Formula	Space group	System	Method	Result	experiment
Pt2B	#194	-	PET-OMat-S (machine-learned potential)	lowest optical phonon at the zone centre (negative if imaginary) 20.97 cm⁻¹	-
ZnAu2Pt	#119	-	MACE-MPA-0 (machine-learned potential)	lowest optical phonon at the zone centre (negative if imaginary) 61.55 cm⁻¹	-
cesium nitrate	#59	(100) biaxial strain, ε = +1%	PBEsol	lowest optical phonon at the zone centre (negative if imaginary) 39.69 cm⁻¹; mean electronic relative permittivity 2.512; long-wavelength refractive index (mean over directions) 1.585	unstrained CsNO3 (hexagonal, P31): refractive index 1.55
hexagonal molybdenum disilicide	-	biaxially strained by +2.4% in the (10-10) plane, cell otherwise fixed	PBEsol	lowest optical phonon at the zone centre (negative if imaginary) 187.8 cm⁻¹	-
AlGaB2P4	#38	(001) biaxial strain, ε = -3%	PBEsol	lowest optical phonon at the zone centre (negative if imaginary) 91.58 cm⁻¹	-
SnMg4S5	#71	-	PBEsol	lowest optical phonon at the zone centre (negative if imaginary) 83.68 cm⁻¹	-
Ga2B5N6P	#160	-	r2SCAN	lowest optical phonon at the zone centre (negative if imaginary) 90.68 cm⁻¹	-
φ-In2Ag	#140	(001) biaxial strain, ε = -3%	PET-MAD-S 1.6 (machine-learned potential)	lowest optical phonon at the zone centre (negative if imaginary) 26.20 cm⁻¹	-
BaMg2Pt	R3m	-	PBEsol	lowest optical phonon at the zone centre (negative if imaginary) 55.49 cm⁻¹; resistivity from phonons at 300 K (in the basal plane) 28.36 μΩ cm; resistivity from phonons at 300 K (along c) 61.50 μΩ cm; electron-phonon coupling constant λ 0.484; electrons' mean free path at 300 K 5.920 nm	-
LaPtGe2As	I4mm	-	r2SCAN	lowest optical phonon at the zone centre (negative if imaginary) 62.05 cm⁻¹	-
trigonal selenium	-	-	PET-MAD-S 1.6+D3(BJ) (machine-learned potential)	lowest optical phonon at the zone centre (negative if imaginary) 94.97 cm⁻¹	-
Sc2Se3	Pnma	-	HSE06	lowest optical phonon at the zone centre (negative if imaginary) 59.85 cm⁻¹	-
GaAg3La2	#8	-	PBEsol	lowest optical phonon at the zone centre (negative if imaginary) 57.20 cm⁻¹; electron-phonon coupling constant λ 0.522; electrons' mean free path at 300 K 4.033 nm	-
Ru2YGeP	#107	-	PET-OMat-S (machine-learned potential)	lowest optical phonon at the zone centre (negative if imaginary) 117.0 cm⁻¹	-
stannite ZnCu2GeTe4	-	-4.5% axial strain in the [110] direction	PBEsol	lowest optical phonon at the zone centre (negative if imaginary) 49.65 cm⁻¹	-
Al3BN4	P-43m	+0.5% biaxial strain in the (110) plane	PBEsol	lowest optical phonon at the zone centre (negative if imaginary) 329.8 cm⁻¹; mean electronic relative permittivity 4.907; long-wavelength refractive index (mean over directions) 2.215	-